DFT results

Ir$_{2}$TaGdSb$_{2}$ (space group I-42d) by DFT-r2SCAN => cell volume per atom 22 A^3/atom
Al$_{2}$Ag$_{3}$Mg (space group Immm) by DFT-r2SCAN => cell volume per atom 17 A^3/atom